Relaxed structures from a DFT study of the P vacancy at the P core of the 90° Shockley partial in InP (F-43m)

They can include metastable forms and reference structures, such as a clean host or a free molecule. Learned potentials proposed many of the starting structures, and made any amorphous part.

The defect in the dipole's cell (In288P287, charge -2, net moment 1 μB), relaxed in r2SCAN:
575
Lattice="20.4103 -20.5032 0.021 22.9027 20.5032 -0.0398 0 0 16.707" pbc="T T T"
P 21.144 -7.271 0.005
P 28.321 -7.252 0.019
In 8.952 -6.372 0.005
In 23.557 -6.399 0.006
In 30.723 -6.397 0.043
P 8.851 -3.814 0.007
P 23.711 -3.842 0.009
In 18.941 -2.995 0.002
In 26.125 -2.958 0.002
P 19.374 -0.461 -0.003
In 8.18 0.406 0.03
P 22.075 2.982 -0.003
P 29.339 2.96 -0.015
In 31.851 3.626 0.002
In 17.378 3.892 0
In 24.497 3.855 -0.005
P 31.882 6.259 -0.013
P 17.442 6.434 0.007
P 24.601 6.414 -0.005
In 19.834 7.275 -0.002
In 27.023 7.261 -0.007
P 12.642 9.793 -0.012
P 19.841 9.825 0
P 27.053 9.826 -0.015
In 15.038 10.627 0.031
In 22.235 10.691 -0.015
In 29.476 10.676 -0.01
P 22.179 13.248 -0.026
P 29.44 13.243 -0.028
In 17.376 14.039 -0.02
P 30.835 -3.848 0.065
P 3.517 -0.44 0.055
P 15 13.168 0.08
In 14.549 0.588 0.2
In 33.221 -2.96 0.331
P 33.983 -0.527 0.877
In 12.056 0.592 1.462
P 36.005 -0.68 1.785
P 12.757 -3.725 1.925
P 17.591 -17.521 2.047
In 12.674 -6.308 2.021
In 25.365 0.446 2.044
In 40.775 0.424 1.968
P 11.421 3.035 2.012
In 35.486 3.676 2.04
In 6.747 3.896 2.027
In 13.784 3.938 2.049
P 35.492 6.291 2.043
In 9.06 7.284 2.031
P 20.821 16.644 2.026
In 23.206 17.514 2.027
P 22.795 20.057 2.013
In 20.001 -16.662 2.07
P 19.897 -14.105 2.077
P 27.077 -14.061 2.065
In 15.007 -13.289 2.078
In 22.304 -13.248 2.084
P 15.031 -10.703 2.081
P 22.282 -10.69 2.086
P 29.447 -10.68 2.083
In 31.858 -9.896 2.095
In 10.214 -9.783 2.092
In 17.457 -9.837 2.087
In 24.683 -9.821 2.092
P 31.85 -7.365 2.108
P 17.52 -7.267 2.097
P 24.727 -7.268 2.095
P 10.232 -7.189 2.089
In 19.949 -6.412 2.095
In 27.129 -6.414 2.099
P 20.107 -3.852 2.105
P 27.234 -3.862 2.099
P 5.22 -3.815 2.092
In 36.527 -3.17 2.111
In 22.537 -2.974 2.093
In 29.632 -3.019 2.117
In 7.644 -2.915 2.132
In 15.287 -2.935 2.06
P 30.02 -0.484 2.068
P 15.911 -0.447 2.121
P 22.929 -0.431 2.089
In 4.772 0.429 2.119
In 18.289 0.414 2.115
P 4.383 2.977 2.06
P 18.508 2.972 2.088
P 25.696 2.994 2.085
In 20.903 3.843 2.091
In 28.155 3.827 2.088
P 21.007 6.401 2.087
P 28.238 6.396 2.08
P 13.836 6.472 2.084
In 30.691 7.192 2.077
In 16.244 7.255 2.095
In 23.408 7.274 2.084
P 16.244 9.798 2.113
P 23.436 9.835 2.076
P 30.709 9.791 2.067
In 18.632 10.66 2.087
In 25.846 10.696 2.071
P 18.578 13.21 2.076
P 25.81 13.26 2.058
In 20.959 14.09 2.061
In 28.226 14.127 2.06
In 34.233 -6.54 2.22
P 7.228 -0.377 2.247
P 32.996 2.829 2.197
P 34.178 -4.021 2.41
In 32.393 0.303 2.641
P 12.32 -0.421 3.856
In 37.089 0.396 3.945
P 39.576 -0.446 4.04
P 13.864 -7.188 4.145
In 11.648 -2.888 4.084
In 1.104 0.428 4.119
In 28.84 0.424 4.101
P 36.835 2.949 4.102
P 14.92 2.968 4.124
P 7.868 3.104 4.138
In 39.264 3.821 4.097
In 10.26 3.938 4.111
P 10.251 6.479 4.122
In 34.305 7.223 4.134
In 29.505 10.725 4.143
P 22.171 13.233 4.147
P 29.509 13.311 4.139
In 24.571 14.095 4.142
P 24.431 16.65 4.119
In 19.641 17.521 4.118
P 21.211 -17.522 4.157
In 23.612 -16.665 4.171
P 16.267 -14.116 4.159
P 23.498 -14.11 4.172
In 18.685 -13.257 4.166
In 25.893 -13.252 4.171
P 11.419 -10.686 4.177
P 18.675 -10.694 4.171
P 25.853 -10.7 4.178
In 28.251 -9.868 4.176
In 13.832 -9.777 4.159
In 21.089 -9.836 4.175
P 21.145 -7.277 4.179
P 28.253 -7.33 4.188
In 30.667 -6.583 4.198
In 16.316 -6.372 4.181
In 23.552 -6.403 4.181
In 9.031 -6.241 4.179
P 30.64 -4.065 4.192
P 37.723 -3.936 4.204
P 16.439 -3.808 4.194
P 23.696 -3.849 4.185
P 9.066 -3.632 4.19
In 3.93 -2.988 4.167
In 18.911 -2.974 4.189
In 26.104 -2.981 4.184
P 3.518 -0.446 4.158
P 26.445 -0.436 4.174
In 14.719 0.395 4.198
In 21.793 0.43 4.21
P 22.084 2.983 4.181
P 29.346 2.953 4.197
In 17.312 3.819 4.168
In 24.503 3.856 4.173
P 31.875 6.343 4.21
P 17.408 6.377 4.181
P 24.615 6.421 4.17
In 19.804 7.241 4.173
In 12.65 7.285 4.174
In 27.037 7.282 4.163
P 12.639 9.821 4.182
P 19.827 9.796 4.17
P 27.078 9.854 4.156
In 15.052 10.601 4.212
In 22.22 10.675 4.163
In 17.399 14.022 4.186
P 19.362 -0.441 4.251
In 31.848 3.754 4.269
P 15.032 13.133 4.26
In 8.351 0.586 4.378
In 32.939 -3.132 4.478
P 32.242 -0.656 5.147
In 10.838 0.585 5.649
P 30.184 -0.625 6.018
P 36.148 -0.508 6.103
In 40.823 0.43 6.121
P 17.591 -17.52 6.233
In 20.006 -16.666 6.249
In 15.066 -13.231 6.249
P 15.055 -10.66 6.245
P 5.196 -3.843 6.248
P 4.369 2.981 6.248
P 11.424 3.035 6.176
In 35.637 3.831 6.233
In 13.816 3.854 6.227
P 13.829 6.41 6.247
P 35.554 6.399 6.227
In 9.061 7.278 6.224
P 30.698 9.853 6.244
In 25.843 10.685 6.243
P 25.798 13.247 6.231
In 20.975 14.088 6.238
In 28.215 14.105 6.222
P 20.845 16.646 6.208
In 23.226 17.521 6.213
P 22.853 20.07 6.18
P 19.898 -14.106 6.258
P 27.075 -14.067 6.274
In 22.305 -13.253 6.263
P 22.279 -10.694 6.267
P 29.448 -10.68 6.268
In 31.854 -9.874 6.297
In 10.219 -9.767 6.263
In 17.481 -9.819 6.259
In 24.678 -9.827 6.264
P 17.538 -7.258 6.256
P 24.715 -7.275 6.273
P 31.848 -7.338 6.312
P 10.234 -7.177 6.267
In 19.964 -6.406 6.268
In 27.119 -6.442 6.279
In 12.676 -6.302 6.258
P 20.121 -3.851 6.268
P 27.199 -3.892 6.287
P 12.747 -3.716 6.268
In 29.597 -3.119 6.27
In 36.51 -3.055 6.255
In 22.549 -2.977 6.281
In 7.608 -2.921 6.255
In 15.257 -2.917 6.305
P 6.978 -0.433 6.31
P 22.97 -0.439 6.291
In 4.604 0.421 6.286
In 18.13 0.424 6.327
In 25.385 0.456 6.299
P 18.483 2.97 6.265
P 25.69 3.005 6.271
In 20.89 3.834 6.264
In 6.745 3.886 6.254
In 28.134 3.851 6.262
P 20.999 6.396 6.263
P 28.231 6.418 6.259
In 16.23 7.23 6.273
In 23.403 7.266 6.256
In 30.661 7.278 6.264
P 16.245 9.774 6.296
P 23.431 9.828 6.251
In 18.638 10.63 6.264
P 18.604 13.177 6.26
In 34.246 -6.539 6.36
P 15.665 -0.38 6.424
P 33.219 2.934 6.367
P 34.201 -4.003 6.473
In 33.864 0.455 6.775
P 10.567 -0.436 8.028
In 37.37 0.402 8.138
P 21.206 -17.522 8.345
P 16.28 -14.093 8.343
In 25.889 -13.198 8.348
In 13.847 -9.8 8.341
P 13.902 -7.228 8.322
P 37.715 -3.948 8.319
In 11.271 -2.904 8.257
P 39.756 -0.458 8.254
P 26.688 -0.427 8.309
In 29.198 0.424 8.3
P 36.876 2.937 8.309
P 7.924 2.982 8.32
P 29.402 2.98 8.318
P 14.998 3.102 8.34
In 39.282 3.846 8.299
In 10.286 3.894 8.276
P 10.248 6.442 8.307
P 31.878 6.392 8.343
In 12.65 7.254 8.334
In 27.022 7.266 8.35
In 34.31 7.253 8.321
P 27.051 9.83 8.338
In 22.236 10.692 8.342
In 29.47 10.693 8.338
P 22.182 13.249 8.334
P 29.438 13.256 8.323
In 17.399 14.012 8.337
In 24.585 14.106 8.324
P 24.452 16.663 8.308
In 19.647 17.49 8.301
In 23.603 -16.659 8.354
P 23.505 -14.099 8.354
In 18.697 -13.241 8.35
P 11.421 -10.662 8.357
P 18.68 -10.677 8.353
P 25.874 -10.649 8.355
In 21.095 -9.822 8.357
In 28.279 -9.809 8.354
P 21.152 -7.261 8.362
P 28.312 -7.258 8.369
In 8.952 -6.366 8.359
In 16.345 -6.396 8.351
In 23.564 -6.392 8.367
In 30.715 -6.417 8.392
P 30.793 -3.858 8.392
P 8.85 -3.81 8.36
P 16.499 -3.842 8.351
P 23.722 -3.833 8.372
In 3.959 -2.978 8.351
In 18.95 -2.988 8.366
In 26.138 -2.952 8.382
P 19.387 -0.455 8.363
P 3.522 -0.44 8.415
In 1.092 0.425 8.351
In 8.175 0.406 8.384
In 21.801 0.432 8.368
P 22.074 2.985 8.357
In 31.877 3.812 8.392
In 17.375 3.893 8.357
In 24.493 3.858 8.358
P 17.44 6.436 8.365
P 24.599 6.418 8.35
In 19.833 7.275 8.355
P 12.642 9.796 8.354
P 19.843 9.824 8.36
In 15.045 10.61 8.382
P 15.019 13.15 8.426
In 33.206 -3.095 8.628
In 14.546 0.588 8.555
P 33.973 -0.627 9.171
In 12.053 0.593 9.816
P 36.028 -0.651 10.046
P 12.758 -3.719 10.279
P 17.608 -17.512 10.426
In 20.016 -16.654 10.437
P 19.906 -14.097 10.439
P 27.079 -14.055 10.422
In 15.031 -13.263 10.434
In 22.312 -13.24 10.442
P 15.044 -10.681 10.436
P 22.292 -10.681 10.443
P 29.448 -10.669 10.44
In 17.47 -9.823 10.444
In 24.693 -9.809 10.449
P 10.234 -7.175 10.446
In 12.677 -6.299 10.378
In 36.536 -3.163 10.417
In 15.288 -2.931 10.415
P 23.005 -0.426 10.447
In 25.476 0.435 10.42
In 40.807 0.439 10.393
P 4.384 2.98 10.418
P 11.419 3.036 10.367
P 18.507 2.976 10.444
P 25.716 2.993 10.43
In 35.529 3.73 10.392
In 20.902 3.848 10.449
In 28.176 3.812 10.437
In 6.747 3.9 10.383
In 13.782 3.94 10.404
P 35.518 6.333 10.396
P 21.007 6.405 10.445
P 28.243 6.39 10.426
P 13.837 6.473 10.44
In 9.061 7.293 10.388
In 23.408 7.277 10.441
In 30.673 7.252 10.445
P 23.437 9.838 10.433
P 30.703 9.835 10.424
In 18.633 10.66 10.447
In 25.848 10.698 10.428
P 18.581 13.209 10.447
P 25.811 13.261 10.417
In 20.964 14.087 10.423
In 28.227 14.128 10.42
P 20.829 16.642 10.405
In 23.213 17.513 10.395
P 22.816 20.058 10.394
In 31.855 -9.873 10.457
In 10.218 -9.766 10.454
P 17.532 -7.255 10.454
P 24.744 -7.255 10.452
P 31.845 -7.335 10.473
In 19.962 -6.402 10.454
In 27.146 -6.393 10.458
P 5.22 -3.814 10.452
P 20.129 -3.841 10.464
P 27.279 -3.839 10.464
In 22.564 -2.963 10.463
In 29.684 -2.987 10.496
In 7.644 -2.914 10.489
P 30.19 -0.467 10.458
P 15.91 -0.444 10.476
In 4.772 0.432 10.48
In 18.287 0.418 10.472
P 33.039 2.962 10.498
In 16.244 7.259 10.453
P 16.243 9.802 10.475
In 34.243 -6.556 10.559
P 7.228 -0.375 10.604
P 34.203 -4.034 10.728
In 32.574 0.437 11.019
P 12.318 -0.42 12.209
In 11.647 -2.887 12.44
P 39.506 -0.446 12.403
In 36.971 0.346 12.377
P 21.219 -17.517 12.524
In 23.618 -16.655 12.53
P 16.259 -14.125 12.517
P 23.508 -14.098 12.53
In 18.677 -13.26 12.525
In 25.903 -13.232 12.527
P 11.423 -10.683 12.533
P 18.678 -10.695 12.527
P 25.872 -10.677 12.533
In 13.834 -9.775 12.517
In 21.093 -9.831 12.532
In 28.269 -9.824 12.533
P 21.161 -7.271 12.535
P 28.294 -7.278 12.546
P 13.866 -7.187 12.5
In 16.318 -6.37 12.536
In 23.572 -6.39 12.542
In 9.032 -6.24 12.539
P 16.442 -3.806 12.546
P 23.743 -3.836 12.545
P 9.066 -3.631 12.547
In 3.931 -2.988 12.529
In 18.914 -2.971 12.54
P 3.522 -0.446 12.522
P 26.597 -0.425 12.544
In 1.111 0.432 12.499
In 21.811 0.429 12.545
P 36.818 2.917 12.457
P 14.92 2.969 12.477
P 22.092 2.983 12.528
P 29.373 2.968 12.538
P 7.87 3.106 12.493
In 17.311 3.824 12.523
In 39.242 3.809 12.464
In 10.261 3.941 12.465
In 24.514 3.852 12.521
P 17.408 6.382 12.538
P 24.619 6.417 12.52
P 31.872 6.383 12.547
P 10.252 6.483 12.476
In 19.804 7.245 12.531
In 34.309 7.226 12.497
In 12.65 7.294 12.527
In 27.043 7.276 12.514
P 12.638 9.831 12.536
P 19.827 9.8 12.53
P 27.081 9.849 12.509
In 22.221 10.676 12.521
In 29.505 10.727 12.515
P 22.171 13.234 12.511
P 29.51 13.313 12.501
In 17.382 14.05 12.539
In 24.571 14.094 12.502
P 24.431 16.65 12.486
In 19.615 17.528 12.481
In 30.699 -6.463 12.564
P 30.753 -3.929 12.578
P 37.686 -3.905 12.553
In 26.163 -2.959 12.566
P 19.375 -0.439 12.597
In 14.716 0.396 12.551
In 29.063 0.402 12.59
In 31.856 3.808 12.616
In 15.048 10.62 12.571
P 15.018 13.154 12.626
In 8.354 0.588 12.733
In 33.084 -2.947 12.79
In 33.091 0.082 13.836
In 10.84 0.587 14.004
P 35.767 -0.525 14.434
In 40.765 0.417 14.491
P 11.426 3.036 14.529
P 22.814 20.072 14.536
P 17.578 -17.526 14.592
In 19.993 -16.667 14.606
P 19.895 -14.106 14.614
P 27.078 -14.062 14.628
In 15.013 -13.284 14.602
In 22.304 -13.246 14.617
P 15.035 -10.7 14.597
P 22.289 -10.685 14.621
P 29.447 -10.673 14.621
In 31.848 -9.858 14.645
In 10.217 -9.779 14.621
In 17.461 -9.84 14.611
In 24.69 -9.806 14.618
P 17.531 -7.274 14.608
P 24.749 -7.251 14.629
P 10.233 -7.187 14.622
In 19.958 -6.414 14.618
In 27.156 -6.387 14.638
In 12.674 -6.307 14.612
P 20.121 -3.858 14.615
P 5.199 -3.845 14.606
P 12.745 -3.721 14.621
In 22.551 -2.98 14.622
In 36.44 -3.01 14.599
In 7.61 -2.922 14.611
P 30.405 -0.478 14.598
P 22.977 -0.442 14.626
In 4.613 0.424 14.643
In 25.399 0.446 14.614
P 33.088 2.7 14.606
P 4.375 2.984 14.604
P 18.485 2.97 14.615
P 25.696 2.999 14.616
In 35.497 3.683 14.56
In 20.894 3.832 14.611
In 28.143 3.847 14.604
In 6.749 3.891 14.608
In 13.818 3.856 14.58
P 35.506 6.296 14.574
P 13.831 6.412 14.596
P 21.002 6.394 14.615
P 28.234 6.414 14.611
In 16.228 7.24 14.627
In 30.674 7.245 14.64
In 9.062 7.285 14.577
In 23.407 7.262 14.606
P 23.433 9.824 14.605
P 30.702 9.828 14.608
In 18.631 10.646 14.618
In 25.845 10.68 14.597
P 18.587 13.194 14.612
P 25.801 13.241 14.586
In 20.961 14.096 14.594
In 28.215 14.103 14.582
P 20.822 16.652 14.569
In 23.205 17.525 14.569
P 31.835 -7.324 14.663
In 34.218 -6.5 14.725
P 27.311 -3.836 14.652
In 15.255 -2.919 14.656
In 29.719 -2.947 14.669
P 6.984 -0.434 14.665
In 18.129 0.423 14.669
P 16.24 9.786 14.652
P 15.664 -0.381 14.774
P 34.145 -3.975 14.864
P 10.571 -0.438 16.382
In 37.126 0.355 16.445
In 11.271 -2.907 16.61
P 39.602 -0.453 16.576
In 29.073 0.41 16.595
P 36.805 2.91 16.646
In 39.221 3.815 16.641
In 10.288 3.895 16.629
In 19.597 17.509 16.649
P 21.206 -17.523 16.693
In 23.602 -16.658 16.706
P 16.252 -14.119 16.693
P 23.505 -14.098 16.705
In 18.671 -13.257 16.7
In 25.889 -13.196 16.7
P 11.41 -10.705 16.708
P 18.668 -10.692 16.704
P 25.877 -10.647 16.708
In 13.833 -9.825 16.691
In 21.084 -9.832 16.707
In 28.281 -9.802 16.707
P 13.894 -7.248 16.674
In 16.335 -6.409 16.7
P 16.491 -3.853 16.7
P 37.662 -3.924 16.671
In 3.956 -2.977 16.701
P 26.589 -0.428 16.684
In 1.086 0.423 16.691
In 21.784 0.432 16.692
P 7.928 2.982 16.673
P 15 3.102 16.692
P 10.25 6.442 16.656
In 34.287 7.198 16.662
In 12.651 7.253 16.682
In 24.581 14.105 16.674
P 24.448 16.661 16.653
